## tetragonal Ti₂TaRu (space group P4/mmm)
DFT-r2SCAN results
ħω_p: 5.06 eV
r.m.s. Fermi speed: 4.13 ×10⁵ m/s
bulk resistivity × electron mean free path: 8.73 ×10⁻¹⁶ Ω m²
lowest free-carrier plasma energy: 3.46 eV
maximum Drude plasma frequency: 5.69 eV
ρλ product along the best axis: 6.78 ×10⁻¹⁶ Ω m²

## rhombohedral Sc₄Co₂CuGa (space group R3̄m)
DFT-r2SCAN results
ħω_p: 3.72 eV
r.m.s. Fermi speed: 4.44 ×10⁵ m/s
bulk resistivity × electron mean free path: 17.0 ×10⁻¹⁶ Ω m²
lowest free-carrier plasma energy: 3.42 eV
maximum Drude plasma frequency: 3.86 eV
ρλ product along the best axis: 15.7 ×10⁻¹⁶ Ω m²

## NaPt2Ga2 (space group P4/mbm)
DFT-r2SCAN results
ħω_p: 5.41 eV
r.m.s. Fermi speed: 8.49 ×10⁵ m/s
bulk resistivity × electron mean free path: 15.0 ×10⁻¹⁶ Ω m²
lowest free-carrier plasma energy: 5.39 eV
maximum Drude plasma frequency: 5.46 eV
ρλ product along the best axis: 14.3 ×10⁻¹⁶ Ω m²

## Au6Sn2Sb (space group C2/m)
DFT-r2SCAN results
ħω_p: 6.14 eV
r.m.s. Fermi speed: 9.60 ×10⁵ m/s
bulk resistivity × electron mean free path: 13.2 ×10⁻¹⁶ Ω m²
lowest free-carrier plasma energy: 5.09 eV
maximum Drude plasma frequency: 6.71 eV
ρλ product along the best axis: 11.3 ×10⁻¹⁶ Ω m²

## cubic HfNi₄Rh (space group F4̄3m)
DFT-r2SCAN results
ħω_p: 3.16 eV
r.m.s. Fermi speed: 2.35 ×10⁵ m/s
bulk resistivity × electron mean free path: 12.8 ×10⁻¹⁶ Ω m²
current spin polarization: -1 %

## tetragonal CuAg₃Zn₁₂ (space group P4/mmm)
DFT-r2SCAN results
ħω_p: 8.55 eV
r.m.s. Fermi speed: 12.8 ×10⁵ m/s
bulk resistivity × electron mean free path: 9.34 ×10⁻¹⁶ Ω m²
lowest free-carrier plasma energy: 8.33 eV
maximum Drude plasma frequency: 8.66 eV
ρλ product along the best axis: 9.07 ×10⁻¹⁶ Ω m²

## orthorhombic AgAu₂ (space group Cmcm)
DFT-r2SCAN results
ħω_p: 8.12 eV
r.m.s. Fermi speed: 12.9 ×10⁵ m/s
bulk resistivity × electron mean free path: 10.1 ×10⁻¹⁶ Ω m²
lowest free-carrier plasma energy: 7.69 eV
maximum Drude plasma frequency: 8.37 eV
ρλ product along the best axis: 9.39 ×10⁻¹⁶ Ω m²

## orthorhombic LaRu₂P (space group Cmcm)
DFT-r2SCAN results
ħω_p: 2.10 eV
r.m.s. Fermi speed: 2.62 ×10⁵ m/s
bulk resistivity × electron mean free path: 31.2 ×10⁻¹⁶ Ω m²
lowest free-carrier plasma energy: 1.52 eV
maximum Drude plasma frequency: 2.65 eV
ρλ product along the best axis: 20.7 ×10⁻¹⁶ Ω m²

## tetragonal LaPtAl₅ (space group P4/mmm)
DFT-r2SCAN results
ħω_p: 5.12 eV
r.m.s. Fermi speed: 7.32 ×10⁵ m/s
bulk resistivity × electron mean free path: 14.7 ×10⁻¹⁶ Ω m²
lowest free-carrier plasma energy: 3.59 eV
maximum Drude plasma frequency: 5.73 eV
ρλ product along the best axis: 12.2 ×10⁻¹⁶ Ω m²

## cubic CaPt₄Sn (space group F4̄3m)
DFT-r2SCAN results
ħω_p: 3.57 eV
r.m.s. Fermi speed: 3.86 ×10⁵ m/s
bulk resistivity × electron mean free path: 15.5 ×10⁻¹⁶ Ω m²

## trigonal Au₆In₂Ga (space group P3̄m1)
DFT-r2SCAN results
ħω_p: 5.55 eV
r.m.s. Fermi speed: 8.57 ×10⁵ m/s
bulk resistivity × electron mean free path: 14.8 ×10⁻¹⁶ Ω m²
lowest free-carrier plasma energy: 4.88 eV
maximum Drude plasma frequency: 5.86 eV
ρλ product along the best axis: 13.4 ×10⁻¹⁶ Ω m²

## orthorhombic TiNb₂Sb (space group Ama2)
DFT-r2SCAN results
ħω_p: 3.05 eV
r.m.s. Fermi speed: 2.32 ×10⁵ m/s
bulk resistivity × electron mean free path: 13.5 ×10⁻¹⁶ Ω m²
lowest free-carrier plasma energy: 2.97 eV
maximum Drude plasma frequency: 3.10 eV
ρλ product along the best axis: 13.2 ×10⁻¹⁶ Ω m²

## Ba2Au4InSn3 (space group P-4m2)
DFT-r2SCAN results
ħω_p: 4.78 eV
r.m.s. Fermi speed: 7.26 ×10⁵ m/s
bulk resistivity × electron mean free path: 16.1 ×10⁻¹⁶ Ω m²
lowest free-carrier plasma energy: 3.80 eV
maximum Drude plasma frequency: 5.20 eV
ρλ product along the best axis: 13.7 ×10⁻¹⁶ Ω m²

## orthorhombic MoNi₃P₂ (space group Pmc2₁)
DFT-r2SCAN results
ħω_p: 2.05 eV
r.m.s. Fermi speed: 2.15 ×10⁵ m/s
bulk resistivity × electron mean free path: 27.6 ×10⁻¹⁶ Ω m²
lowest free-carrier plasma energy: 1.20 eV
maximum Drude plasma frequency: 2.74 eV
ρλ product along the best axis: 16.8 ×10⁻¹⁶ Ω m²

## orthorhombic V₄GaC₂ (space group Cmcm)
DFT-r2SCAN results
ħω_p: 2.70 eV
r.m.s. Fermi speed: 2.45 ×10⁵ m/s
bulk resistivity × electron mean free path: 17.7 ×10⁻¹⁶ Ω m²
lowest free-carrier plasma energy: 1.84 eV
maximum Drude plasma frequency: 3.33 eV
ρλ product along the best axis: 11.5 ×10⁻¹⁶ Ω m²

## orthorhombic SrZn₂Ga₅ (space group Immm)
DFT-r2SCAN results
ħω_p: 4.97 eV
r.m.s. Fermi speed: 9.06 ×10⁵ m/s
bulk resistivity × electron mean free path: 19.9 ×10⁻¹⁶ Ω m²
lowest free-carrier plasma energy: 3.56 eV
maximum Drude plasma frequency: 6.68 eV
ρλ product along the best axis: 12.1 ×10⁻¹⁶ Ω m²